crystal	symmetry	method	shear modulus [GPa]	Young's modulus [GPa]
PtBiSb	P213	r2SCAN meta-GGA	49	126
PrMnNi4	F-43m	r2SCAN meta-GGA	46	124
monoclinic Cu2GeS3	-	r2SCAN meta-GGA	37	96
HgZr4N3	P63/mmc	r2SCAN meta-GGA	97	248
Yb2ScTaO6	P-1	r2SCAN meta-GGA	62	164
Sc2Hf3C2N3	I4/mmm	r2SCAN meta-GGA	191	452
MnO(SO4)	C2/c	r2SCAN+U+rVV10	56	142
Sn3O2I2	Pnma	r2SCAN+rVV10	12	30
Ba2SnO4	P4/mmm	r2SCAN meta-GGA	63	159
HgBe2Te3	Pmn21	r2SCAN+rVV10	28	71
RaAcS2	Fd-3m	r2SCAN meta-GGA	31	79
Cu2ZnGeO4	P2/c	r2SCAN meta-GGA	58	156
PdPt5	Cmmm	r2SCAN meta-GGA	58	161
Ba2Sr3NiCu4	Cmcm	r2SCAN meta-GGA	13	33
Ca2La12PtTe13	R-3	r2SCAN+rVV10	27	70
Ti2TaCN2	P4/nmm	r2SCAN meta-GGA	211	516
AlAsO4	I41md	r2SCAN+rVV10	154	379
PdTiCl6	Fdd2	r2SCAN meta-GGA	5	12
Bi2MgO6	Pbcn	r2SCAN meta-GGA	66	170
Nb12TlInSi4C6	P-6	r2SCAN meta-GGA	94	242
BaCa3Os6Si6	P4mm	r2SCAN meta-GGA	40	91
Mn3Pt4Al	P4/mmm	r2SCAN meta-GGA	85	221
Ta3Au4	P4/nmm	r2SCAN meta-GGA	59	161
CuPt7Sn8Te8	P1	r2SCAN+rVV10	50	128